Simulation summary

Calculations on Cu-substituted Ti5Si3(0001) (one Si replaced in the terminating Si/Ti plane) with r2SCAN+rVV10 on rescaled rev-vdW-DF2 geometries (remark: the same calculation in rev-vdW-DF2 missed its lab check on pure metals; the slab may have a lower magnetic state) yield a substitutional energy of Cu at the Si site (μ_Cu and μ_Si from the pure solids) of 2.21 eV and a seg. energy (ref. like site at depth 5.1 Å, negative favors this site) of 0.00 eV.